Simulation summary

DD-PBE0 on HSE06 geometries predicts that a Zn-for-Y substitution in cubic yttrium oxide (space group Ia-3) (charge -2, spin 1/2, on the Y site with 6 O at a mean 2.28 Å, about C1 symmetry, nucleus: Zn with 3 O at 2.00 to 2.07 Å, part of the defect and with the most spin) (remark: this charge is never the stable one; the isotropic part lacks core polarization) has an isotropic ⁶⁷Zn hyperfine coupling a of 304 MHz and an axial ⁶⁷Zn hyperfine coupling b (A∥ = a + 2b) of 12.1 MHz. DD-PBE0 on HSE06 geometries gives S on Si's site next to Zn on Si's site in diamond cubic Si (space group Fd-3m) (charge +1, spin 1/2, about Cs symmetry, nucleus: Zn with 3 Si at 2.34 to 2.41 Å and 1 S at 2.59 Å, part of the defect, 2.41 Å from the atom with the most spin) (remark: probably depends on the cell's size; the isotropic part lacks core polarization) an isotropic ⁶⁷Zn hyperfine coupling a of -14.5 MHz and an axial ⁶⁷Zn hyperfine coupling b (A∥ = a + 2b) of 8.24 MHz. PBEsol on HSE06 geometries predicts that the Zn-Zn pair (Zn_Al–Zn_Al) in wurtzite aluminum nitride (charge 0, spin 1, about Cs symmetry, nucleus: Zn with 4 N at 1.97 to 2.20 Å, part of the defect, 2.2 Å from the atom with the most spin) (remark: not a gapped ground state in this method; sensitive to the k-mesh; the isotropic part lacks core polarization) has an isotropic ⁶⁷Zn hyperfine coupling a of -11.5 MHz and an axial ⁶⁷Zn hyperfine coupling b (A∥ = a + 2b) of 2.40 MHz. PBEsol on HSE06 geometries gives the Zn-N pair (Zn_In–N_O) in bixbyite indium oxide (charge +2, spin 1, on the In site with 6 O at a mean 2.19 Å, about C1 symmetry, nucleus: Zn with 4 O at 1.98 to 2.10 Å and 1 N at 2.21 Å, part of the defect, 2.21 Å from the atom with the most spin) (remark: the isotropic part lacks core polarization) an isotropic ⁶⁷Zn hyperfine coupling a of 2.07 MHz and an axial ⁶⁷Zn hyperfine coupling b (A∥ = a + 2b) of 2.29 MHz. r²SCAN on HSE06 geometries predicts that Ag on Zn's site next to Li on Zn's site in wurtzite ZnO (space group P63mc) (charge 0, spin 1, about Cs symmetry, nucleus: Zn with 4 O at 1.96 to 1.98 Å, 3.28 Å from the atom with the most spin, mean of 2 alike) (remark: the isotropic part lacks core polarization) has an isotropic ⁶⁷Zn hyperfine coupling a of -6.98 MHz and an axial ⁶⁷Zn hyperfine coupling b (A∥ = a + 2b) of -0.76 MHz. HSE06 gives Si on Ga's site next to Zn on Ga's site in β-Ga2O3 (space group C2/m) (charge +1, spin 1/2, on the Ga site with 4 O at a mean 1.84 Å and the Ga site with 4 O at a mean 1.84 Å, about C1 symmetry, nucleus: Zn with 4 O at 1.88 to 2.02 Å, part of the defect, 2.02 Å from the atom with the most spin) (remark: the isotropic part lacks core polarization) an isotropic ⁶⁷Zn hyperfine coupling a of -12.0 MHz and an axial ⁶⁷Zn hyperfine coupling b (A∥ = a + 2b) of -1.13 MHz. PBEsol on HSE06 geometries predicts that an O vacancy in IGZO (space group P2/m) (Ga and Zn ordered in rows, charge +1, spin 1/2, on the O site with 3 In and 1 Zn at a mean 2.12 Å, about Cs symmetry, nucleus: Zn with 4 O at 1.92 to 2.15 Å, 3.78 Å from the atom with the most spin) (remark: this charge is never the stable one; the isotropic part lacks core polarization) has an isotropic ⁶⁷Zn hyperfine coupling a of 17.5 MHz and an axial ⁶⁷Zn hyperfine coupling b (A∥ = a + 2b) of 1.81 MHz.